SiH2OC(CH3)(CHC(CH3)(O)) on the (111) surface of molybdenum / r2SCAN+rVV10//rev-vdW-DF2 (remark: the same calculation in rev-vdW-DF2 missed its lab check; some starts fell apart, so it may be short-lived) / ΔE_form (ref. CH4(g), H2O(g), SiH4(g), H2(g)): 0.57 eV
nitrogen substituting for oxygen in amorphous indium gallium oxide with In:Ga = 1:5, O site originally coordinated by two Ga (1.87, 1.89 Å) and one In (2.13 Å), Fermi level at the CBM, referenced to ½N2 and ½O2 / HSE06 hybrid DFT (remark: a learned potential made the glass; not checked against measurements, and a related check on crystals missed; one site in one model) / formation energy of the defect in the +1 charge state: 5.56 eV / formation energy of the defect in the -1 charge state: 3.32 eV
adsorbed SiH2Cl on CoSi(100) (mixed Co/Si termination, Cl precoverage 8.5 nm⁻²), lateral cell area: 1.17 nm² / RPBE//rev-vdW-DF2 (remark: the same calculation in rev-vdW-DF2 missed its lab check on clean surfaces; the surface itself rearranges; the layer rearranges into a higher form than its reference, and a lower one may exist) / formation energy taking SiH4(g), HCl(g) and H2(g) as reference states: 0.78 eV / ΔE_ads relative to the clean surface (positive = weaker adsorption): 2.17 eV
hydrogen interstitial defect in a-In-Zn-O, In/Zn = 2/1, mean over 4 sites with 2 In around the hydroxyl's O, Fermi level at the conduction band minimum, against ½H2 / HSE06 hybrid DFT (remark: a learned potential made the glass; not checked against measurements) / formation energy of the defect in the +1 charge state: -1.46 eV
N(CH3)2 adsorbed on Si-terminated PtSi(011) (axes b < a < c) / optB88-vdW//rev-vdW-DF2 (remark: the same calculation in rev-vdW-DF2 missed its lab check) / formation energy taking CH4(g), NH3(g) and H2(g) as reference states: 0.40 eV
c-[C(CH2CH3)(SiI)CHCHCHCH] adsorbed on NiSi2(111) with Si termination / RPBE//rev-vdW-DF2 (remark: the same calculation in rev-vdW-DF2 missed its lab check) / ΔE_form (ref. CH4(g), SiH4(g), HI(g), H2(g)): 7.64 eV
SiHOC(CF3)(CHC(CF3)(O)) on the (111) surface of iridium / RPBE//rev-vdW-DF2 (remark: the same calculation in rev-vdW-DF2 missed its lab check) / formation energy w.r.t. H2O(g), CH4(g), SiH4(g), HF(g) and H2(g): 10.31 eV
NH2 adsorbed on Ru(10-15) with an O precoverage of 8.9 nm⁻², lateral cell area: 1.35 nm² / rev-vdW-DF2 (remark: this method missed its lab check on clean surfaces; the layer rearranges into a higher form than its reference, and a lower one may exist; the search may have missed a lower arrangement of the layer) / formation energy w.r.t. NH3(g) + H2(g): -0.77 eV / ΔE_ads relative to the clean surface (positive = weaker adsorption): 0.51 eV
AlI2 adsorbed on Al-terminated γ-TiAl(110) / rev-vdW-DF2 (remark: this method missed its lab check) / formation energy w.r.t. Al(s) + HI(g) + H2(g): -3.61 eV
SiC* on the Si-terminated RhSi(011) surface (MnP structure type, axes b < a < c) / RPBE//rev-vdW-DF2 (remark: the same calculation in rev-vdW-DF2 missed its lab check; the surface itself rearranges) / formation energy taking CH4(g), SiH4(g) and H2(g) as reference states: 3.08 eV
SiH2N(CH3)2 surface species on ScSi(010) with Sc and Si in the topmost layer (axis lengths c < a < b) / optB88-vdW//rev-vdW-DF2 (remark: the same calculation in rev-vdW-DF2 missed its lab check; the program warned about an electronic state) / ΔE_form (ref. CH4(g), NH3(g), SiH4(g), H2(g)): -0.01 eV
IrHF5* on Al/Ir-terminated IrAl(110) / optB88-vdW//rev-vdW-DF2 (remark: the same calculation in rev-vdW-DF2 missed its lab check; some starts fell apart, so it may be short-lived) / formation energy w.r.t. Ir(s) + HF(g) + H2(g): 0.00 eV